DFT results

CsKBr2 (space group R-3m), (11-20) surface, 5.0 Å film | PBE | IP: 5.66 eV
MgScAlO4 (space group R3m), (11-20) surface, 8.2 Å film | PBE | IP: 5.64 eV
trigonal ordered Zn0.5Hg0.5S0.5Te0.5 (11-20) surface (space group P3m1), 6.5 Å thin film | PBE | IP: 5.63 eV
rhombohedral ordered Ga0.5Al0.5P0.5Sb0.5 (11-20) surface (space group R3m), 8.2 Å thin film | PBE | IP: 4.87 eV
tetragonal GaTaO4 (110) surface (space group I41/amd), 4.5 Å thin film | HSE06@PBE | IP: 9.24 eV
C (space group R-3m), sheet, 2 layers | LDA | IP: 4.65 eV; vs experiment: C (graphene, P6/mmm): ionisation energy = 4.6 eV (monolayer)
rhombohedral Li4NCl (11-20) surface (space group R-3m), 7.2 Å thin film | r2SCAN | IP: 3.53 eV
hexagonal NaBaP (10-10) surface (space group P-62m), 6.8 Å thin film | HSE06@PBE | IP: 2.98 eV
monoclinic ordered TiCl1.5Br1.5 (space group Cm), 2D slab, 1L | optB88-vdW (remark: doubtful) | IP: 5.16 eV
rhombohedral ordered Mg0.5Cd0.5Se (11-20) surface (space group R3m), 10.8 Å thin film | HSE06@PBE | IP: 6.48 eV
rhombohedral ordered CdS0.2Se0.8 (11-20) surface (space group R3m), 6.5 Å thin film | RPBE | IP: 5.62 eV
WSSe, neutral S on the W site in a sheet, 36-atom host supercell | PBEsol (remark: doubtful) | IP: 4.77 eV